When In2Cu2Pd [R-3m] is calculated with DFT-HSE06, the min. optical phonon freq. at Γ (imag. as negative) is 73.04 cm^-1.
When PdCo3 [P-6m2] is calculated with PET-OMat-S (machine-learned potential), the min. optical phonon freq. at Γ (imag. as negative) is 90.50 cm^-1.
We ran PET-OMat-S (machine-learned potential) on InCu6Cd [P-6m2] and found that its min. optical phonon freq. at Γ (imag. as negative) is 54.39 cm^-1.
We ran PET-OMat-S (machine-learned potential) on Pt4Pd4Fe [C2/m] and found that its min. optical phonon freq. at Γ (imag. as negative) is 70.12 cm^-1.
We ran SevenNet-l3i5 (machine-learned potential) on RhAl3 [P63/mmc] and found that its min. optical phonon freq. at Γ (imag. as negative) is 63.45 cm^-1.
When AlMn3Mo2 [Cmmm] is calculated with PET-OMat-S (machine-learned potential), the min. optical phonon freq. at Γ (imag. as negative) is 138.5 cm^-1.
We ran MACE-MPA-0 (machine-learned potential) on Al4IrCo5WTi [Pmmm] and found that its min. optical phonon freq. at Γ (imag. as negative) is -49.88 cm^-1.
We ran PET-OMat-S+D3(BJ) (machine-learned potential) on Au2UBa2S5 [C2/m] and found that its min. optical phonon freq. at Γ (imag. as negative) is 30.94 cm^-1.
When C24H20O4 [P21/c] (pressurized to 2 GPa) is calculated with rVV10, the min. optical phonon freq. at Γ (imag. as negative) is 35.06 cm^-1.
When GaMnV2 [Ama2] is calculated with MACE-MPA-0 (machine-learned potential), the min. optical phonon freq. at Γ (imag. as negative) is 74.33 cm^-1.
When Pt6CrV [P4/mmm] is calculated with MACE-MPA-0 (machine-learned potential), the min. optical phonon freq. at Γ (imag. as negative) is 71.50 cm^-1.
When Au2InLuBa2Te6 [C2/m] is calculated with DFT-PBEsol, the min. optical phonon freq. at Γ (imag. as negative) is 19.21 cm^-1.
We ran DFT-PBEsol on VHf3C3N [R3m] and found that its min. optical phonon freq. at Γ (imag. as negative) is 93.14 cm^-1.
When Au4Ge [P4/nbm] is calculated with PET-OMAD-S (machine-learned potential), the min. optical phonon freq. at Γ (imag. as negative) is 26.21 cm^-1.
When Co2Pt4AuNi [P4mm] is calculated with PET-OMat-S (machine-learned potential), the min. optical phonon freq. at Γ (imag. as negative) is 42.18 cm^-1.
When SnGePb10 [P3m1] is calculated with DFT-PBEsol, the min. optical phonon freq. at Γ (imag. as negative) is 10.69 cm^-1.
We ran DFT-r2SCAN on Ni4PdCo [C2/m] and found that its min. optical phonon freq. at Γ (imag. as negative) is 123.4 cm^-1.
When InAl5As3Bi3 [P3m1] is calculated with MACE-MPA-0 (machine-learned potential), the min. optical phonon freq. at Γ (imag. as negative) is 24.59 cm^-1.
We ran DFT-HSE06 on LuScSi2 [Amm2] and found that its min. optical phonon freq. at Γ (imag. as negative) is 156.8 cm^-1.
When Zn2Cr4CN [P-3m1] is calculated with PET-OMat-S (machine-learned potential), the min. optical phonon freq. at Γ (imag. as negative) is 82.42 cm^-1.
We ran PET-OMat-S (machine-learned potential) on Zn2AgZr [Fm-3m] and found that its min. optical phonon freq. at Γ (imag. as negative) is 117.6 cm^-1.
When Ta4CoFe3 [P4/mmm] is calculated with PET-OMat-S (machine-learned potential), the min. optical phonon freq. at Γ (imag. as negative) is 92.89 cm^-1.
We ran DFT-PBEsol on SnAlLiSc [Pmmm] and found that its min. optical phonon freq. at Γ (imag. as negative) is 138.4 cm^-1.
We ran DFT-PBEsol on Mo4WNb5 [P4/mmm] and found that its min. optical phonon freq. at Γ (imag. as negative) is 48.69 cm^-1.